Calculated properties

Mg$_3$Ga (Cmcm, no. 63) by PBEsol => N(E) within ~0.4 eV of E$_F$ 0.329 states/eV per atom
GeP (R$\bar{3}$m, no. 166), isolated sheet, 3-layer stack by HISS => E$_{vac}$ − E$_{CBM}$ 4.52 eV
V4WRu (Cmmm) by r2SCAN => E$_f$ -0.26 eV per atom
Sn$_2$ZnO$_3$ (Pmmn, no. 59), isolated sheet, 2-layer stack by rVV10 => cleavage energy E$_{cl}$ 0.39 J/m²